[DFT (LDA)] Zr3Cr2N5 (C2/m), neutral Zr vacancy (site 2 of 2), 30-atom cell: density of states within about 0.4 eV of the Fermi energy = 0.272 states/eV per atom, spin polarization P close to the Fermi level = -0.76 %, total spin magnetic moment of the cell = 14.5 μB, highest spin moment of any atom = 2.628 μB
[PBEsol+SOC] fluorite AmO2 (remark: doubtful): density of states within about 0.4 eV of the Fermi energy = 0.919 states/eV per atom